Calculated properties

crystal & theory & result \\
\hline
orthorhombic Y$_{4}$C$_{5}$(010)/hexagonal WS$_{2}$(0001) junction & r2SCAN+rVV10 & shortest nearest-neighbor distance across the interface 2.68 Å; interface dipole potential step ΔV -1.30 eV \\
bcc Na(110)/rhombohedral Bi$_{2}$Se$_{3}$(0001) junction & r2SCAN+rVV10 & shortest nearest-neighbor distance across the interface 2.81 Å; interface dipole potential step ΔV -1.49 eV \\
cubic C(111)/rhombohedral InF$_{3}$(0001) junction & r2SCAN+rVV10 & shortest nearest-neighbor distance across the interface 1.39 Å \\
hexagonal Tb(0001)/tetragonal MgAs$_{4}$(100) junction & r2SCAN+rVV10 & shortest nearest-neighbor distance across the interface 2.70 Å; interface dipole potential step ΔV -0.78 eV \\
cubic Co$_{2}$MnSi(110)/mullite-type Bi$_{2}$Al$_{4}$O$_{9}$(010) junction & r2SCAN+rVV10 & shortest nearest-neighbor distance across the interface 2.35 Å; interface dipole potential step ΔV 1.22 eV \\
hexagonal Ti(10$\bar{1}$0)/trigonal Te(10$\bar{1}$0) junction & r2SCAN+rVV10 & shortest nearest-neighbor distance across the interface 2.65 Å; interface dipole potential step ΔV -0.67 eV \\
hexagonal NbSi$_{2}$(10$\bar{1}$1)/orthorhombic ZnSiN$_{2}$(010) junction & r2SCAN+rVV10 & shortest nearest-neighbor distance across the interface 1.77 Å; interface dipole potential step ΔV -0.17 eV \\
α-Ta(100)/tetragonal ZrO$_{2}$(001) junction & r2SCAN+rVV10 & shortest nearest-neighbor distance across the interface 1.99 Å; interface dipole potential step ΔV -0.35 eV \\
Cmcm ZrSi2(021) on P-62m CaAgP(10-10) & r2SCAN+rVV10 & shortest nearest-neighbor distance across the interface 2.23 Å; interface dipole potential step ΔV 1.37 eV \\
Fm-3m Ag(111) on P-3m1 ZrS2(0001) & r2SCAN+rVV10 & shortest nearest-neighbor distance across the interface 2.62 Å; interface dipole potential step ΔV -0.71 eV \\
cubic TiN(100)/cubic ZnAl$_{2}$O$_{4}$(100) junction & r2SCAN+rVV10 & shortest nearest-neighbor distance across the interface 1.83 Å; interface dipole potential step ΔV -2.56 eV \\
P63/mmc MnBi(10-10) on P21/c As2Se3(010) & r2SCAN+rVV10 & shortest nearest-neighbor distance across the interface 2.38 Å; interface dipole potential step ΔV -0.63 eV \\
rutile IrO$_{2}$(110)/rhombohedral GeSb$_{2}$Te$_{4}$(0001) junction & r2SCAN+rVV10 & shortest nearest-neighbor distance across the interface 2.04 Å; interface dipole potential step ΔV 1.41 eV \\
face-centered cubic Ag(111)/monoclinic BeP$_{2}$(110) junction & r2SCAN+rVV10 & shortest nearest-neighbor distance across the interface 2.39 Å; interface dipole potential step ΔV -0.76 eV \\
P63/mmc WB2(10-12) on P63/m Si3N4(10-10) & r2SCAN+rVV10 & shortest nearest-neighbor distance across the interface 1.72 Å; interface dipole potential step ΔV -0.86 eV \\
orthorhombic PtSi(101)/trigonal Ge$_{2}$As$_{2}$Te$_{5}$(0001) junction & r2SCAN+rVV10 & shortest nearest-neighbor distance across the interface 2.66 Å; interface dipole potential step ΔV 0.76 eV \\